{"compound": "O_i near the SiO2/4H-SiC(0001) and (000-1) interfaces (structure model 3)", "system": "2.8 Å into the amorphous SiO2 from interface 1, the Si face, (0001), of 4H-SiC against SiO2, bonded to 2 Si at charge 0, bonded to 2 Si at charge -2", "method": "HISS", "remark": "one site in one model; the defect moves or rebonds away from this site; the same calculation in HSE06 missed its lab check", "trap energy ET − EV for the 0/-1 transition, with EV of 4H-SiC [eV]": 1.65}